We ran HSE06 hybrid DFT on interstitial O in β-Si3N4 [P63/m] (charge -1, spin 1/2, about Cs symmetry, nucleus: N with 3 Si at 1.74 to 1.75 Å, 2.5 Å from the atom with the most spin) (remark: this charge is never the stable one) and found that its isotropic ¹⁴N hyperfine coupling a is 6.20 MHz, its axial ¹⁴N hyperfine coupling b (A∥ = a + 2b) is 3.69 MHz, its quadrupole coupling eQVzz/h of ¹⁴N is -2.36 MHz, its field-gradient asymmetry η is 0.10, its net spin on the atom (in its Voronoi cell) is 0.060 electrons and its net s spin on the atom (in its PAW sphere) is 0.003 electrons.